Computed values

| Compound | Space group | Theory | Result |
|---|---|---|---|
| antiperovskite AlY<sub>3</sub>C | - | r²SCAN | shear modulus 70 GPa; Young's modulus 164 GPa |
| Ga4SnSb3 | I-42m | r2SCAN, with independent particles | film's extinction coefficient k at 365 nm 2.33; film's refractive index n at 365 nm 3.90 |